DFT results

We ran optB86b-vdW on AlTiSr2O6 (space group Fm-3m) and found that its electronic DOS in a window of about ±0.4 eV centered on the Fermi energy is 0.480 states/eV per atom.
When TiSi2 (space group C2/c) is calculated with HSE06, the electronic DOS in a window of about ±0.4 eV centered on the Fermi energy is 0.200 states/eV per atom.
We ran r2SCAN+rVV10 on a neutral tantalum-on-molybdenum antisite defect (Ta_Mo) in Al12Mo2TiTa (space group I4/mmm) (32 atoms per supercell) and found that its electronic DOS in a window of about ±0.4 eV centered on the Fermi energy is 0.256 states/eV per atom.
We ran LDA on Ti17CuAg9 (space group I4mm) and found that its electronic DOS in a window of about ±0.4 eV centered on the Fermi energy is 0.868 states/eV per atom.
When a neutral tungsten-on-vanadium antisite defect (W_V) (site 2 of 6) in MoWV14 (space group Cmmm) (32 atoms per supercell) is calculated with PBEsol, the electronic DOS in a window of about ±0.4 eV centered on the Fermi energy is 1.394 states/eV per atom.
When a neutral nitrogen vacancy (V_N) in PdTi2N (space group R-3m) (28 atoms per supercell) is calculated with r²SCAN (remark: doubtful: the average over energy may be far from the value at the Fermi level itself, and can even change the other way), the electronic DOS in a window of about ±0.4 eV centered on the Fermi energy is 0.714 states/eV per atom.
We ran AM05 on a neutral gold vacancy (V_Au) in AlAg7Au3 (space group P3) (33 atoms per supercell) and found that its electronic DOS in a window of about ±0.4 eV centered on the Fermi energy is 0.287 states/eV per atom.
We ran LDA on a bismuth dopant on a germanium site (Bi_Ge) in Sc4Ge2O (space group I4/mmm) (1 out of 10) and found that its electronic DOS in a window of about ±0.4 eV centered on the Fermi energy is 0.793 states/eV per atom.
We ran rVV10 on AlPdPt6 (space group P4/mmm) and found that its electronic DOS in a window of about ±0.4 eV centered on the Fermi energy is 0.938 states/eV per atom.
When a neutral tantalum vacancy (V_Ta) in NbTa2Hf3C6 (space group P-1) (24 atoms per supercell) is calculated with MS-B86bl, the electronic DOS in a window of about ±0.4 eV centered on the Fermi energy is 0.243 states/eV per atom.
We ran LDA on HfPt2NiSi4 (space group Pm) and found that its electronic DOS in a window of about ±0.4 eV centered on the Fermi energy is 0.350 states/eV per atom.
We ran HSE06 on a neutral indium vacancy (V_In) (next to 2 P and 2 Sb) in In6NPSb4 (space group Pmm2) (24 atoms per supercell) and found that its electronic DOS in a window of about ±0.4 eV centered on the Fermi energy is 0.340 states/eV per atom.
When Cr2MoNbN2 (space group P4mm) is calculated with PBEsol, the electronic DOS in a window of about ±0.4 eV centered on the Fermi energy is 0.489 states/eV per atom.
When neutral boron at an interstitial site (B_i) in IrTi3 (space group Fm-3m) (32 atoms per supercell) is calculated with HSE06, the electronic DOS in a window of about ±0.4 eV centered on the Fermi energy is 0.936 states/eV per atom.
When a zinc dopant on a gallium site (Zn_Ga) (site 2 of 2) in Ga3Sc9O2 (space group P-3m1) (1 out of 6) is calculated with HSE03, the electronic DOS in a window of about ±0.4 eV centered on the Fermi energy is 0.748 states/eV per atom.
When Hg substituting for Ga in LaYGa2 (space group P4/mmm) (1 in 16) is calculated with SOGGA, the electronic DOS in a window of about ±0.4 eV centered on the Fermi energy is 0.589 states/eV per atom.